First-principles data

DFT (PBEsol) predicts that elpasolite Na2LiAlH6 (+2% [110] uniaxial strain, lateral dimensions fixed) has an E_strained − E_unstrained of 0.747 meV atom⁻¹ and a uniaxial tensile stress (negative in compression) of 1.471 GPa.